First-principles data

1. rock salt LiF, (001) surface plane, 9.8 Å thin film: MS2 valence band maximum below the vacuum level 7.9 eV; vs experiment: LiF (Fm-3m): ionisation energy = 12 eV (photoemission threshold, Eg + Ea)
2. trigonal In₂NP (P3m1), (11-20) surface plane, 3.8 Å thin film: PBEsol+D3(BJ) valence band maximum below the vacuum level 5.3 eV
3. bulk Janus 3R-MoSSe, free-standing 2D crystal, 2 ML: PBE+D3(BJ) (remark: doubtful) valence band maximum below the vacuum level 4.5 eV
4. chalcopyrite AgInSe2 (I-42d), (110) surface, 8.8 Å film: PBEsol+D3(BJ) valence band maximum below the vacuum level 5.6 eV
5. KAsF6 (R-3), (11-20) surface, 3.7 Å film: HSE06@PBE valence band maximum below the vacuum level 11.2 eV
6. monoclinic Cd₂As₃I (C2/c), (001) surface plane, 7.8 Å thin film: revPBE valence band maximum below the vacuum level 4.6 eV
7. trigonal ordered Mg₀.₅Cd₀.₅S (P3m1), (11-20) surface plane, 6.1 Å thin film: PBE+D3 valence band maximum below the vacuum level 6.2 eV
8. trigonal In₂GaAs₂Sb (P3m1), (11-20) surface plane, 8.6 Å thin film: DFT-PBEsol valence band maximum below the vacuum level 4.8 eV
9. InI, free-standing 2D crystal: DFT-HSE06 valence band maximum below the vacuum level 5.2 eV
10. rock salt SnTe (Fm-3m), (001) surface plane, 12.6 Å thin film: WC valence band maximum below the vacuum level 4.1 eV
11. tetragonal ordered Ge₀.₅Si₀.₅O₂ (P-42₁m), (100) surface plane, 6.5 Å thin film: DFT-PBEsol valence band maximum below the vacuum level 8.5 eV
12. tetragonal SiO₂ (I-4), (110) surface plane, 12.5 Å thin film: DFT-PBEsol valence band maximum below the vacuum level 8.1 eV; vs experiment: SiO2 (amorphous): ionisation energy = 9.4 eV
13. 4H-SiC, (10-10) surface plane, 10.7 Å layer with hydrogen surface passivation: DFT-PBEsol valence band maximum below the vacuum level 5.0 eV
14. ZnSnBr6 (R3), sheet, 2 layers: HSE06@PBE valence band maximum below the vacuum level 7.9 eV
15. rhombohedral LuOF (R-3m), (0001) surface plane, 18.6 Å thin film: DFT (LDA) valence band maximum below the vacuum level 6.9 eV
16. polar orthorhombic HfO₂ (Pca2₁), (100) surface plane, 7.8 Å thin film: HSE06@PBE valence band maximum below the vacuum level 8.4 eV
17. trigonal HfSSe (P3m1), free-standing 2D crystal, 4 ML: DFT-r2SCAN (remark: doubtful) valence band maximum below the vacuum level 6.0 eV
18. anticotunnite Na₂S, (001) surface plane, 16.6 Å thin film: DFT-r2SCAN valence band maximum below the vacuum level 4.1 eV
19. rhombohedral La₂FeAlO₆ (R-3), (11-20) surface plane, 8.3 Å thin film: DFT-PBE (remark: not the ground state) valence band maximum below the vacuum level 4.8 eV
20. rock salt BaTe, (110) surface plane, 5.0 Å thin film: DFT-PBE valence band maximum below the vacuum level 4.5 eV; vs experiment: BaTe (cubic, Fm-3m): ionisation energy = 4.8 eV (298 K, photoelectric threshold)
21. trigonal PbZnSSe (P3m1), (11-20) surface plane, 5.9 Å thin film: DFT (LDA) (remark: doubtful: the cells may differ in a second way, such as a distortion that only some of them made, so their differences needn't come from the stated change) valence band maximum below the vacuum level 5.4 eV
22. β-GaAlO₃, (100) surface plane, 11.8 Å thin film: vdW-DF valence band maximum below the vacuum level 7.0 eV
23. ZrTiSnSe₆, free-standing 2D crystal: DFT-r2SCAN valence band maximum below the vacuum level 5.9 eV
24. rhombohedral ordered In₀.₅Al₀.₅Sb (R3m), (11-20) surface plane, 11.2 Å thin film: HSE06@PBE valence band maximum below the vacuum level 5.0 eV
25. orthorhombic GeSc₂Se₂Te₂ (Imm2), (100) surface plane, 8.4 Å thin film: DFT-PBEsol valence band maximum below the vacuum level 4.6 eV
26. monoclinic HfSnO₄ (C2/m), (100) surface plane, 5.3 Å thin film: DFT-PBE valence band maximum below the vacuum level 6.0 eV
27. SnGeS2, sheet: revPBE valence band maximum below the vacuum level 4.8 eV
28. orthorhombic ordered Sn₀.₅Ge₀.₅O₂ (Cmmm), (010) surface plane, 9.8 Å thin film: PBE+D3(BJ) valence band maximum below the vacuum level 7.1 eV
29. rhombohedral GaAlNAs (R3m), (11-20) surface plane, 7.0 Å thin film: DFT (LDA) valence band maximum below the vacuum level 5.1 eV
30. tetragonal ordered Mg₀.₅Cd₀.₂₅Zn₀.₂₅O (P4mm), (110) surface plane, 4.4 Å thin film: DFT-PBE valence band maximum below the vacuum level 4.9 eV
31. NaBaP (P-62m), (10-10) surface, 20.4 Å film: r2SCAN+D3(BJ)-ATM valence band maximum below the vacuum level 2.3 eV
32. AlN, film, in (110) orientation,, thickness t ≈ 9 Å: DFT-r2SCAN valence band maximum below the vacuum level 4.7 eV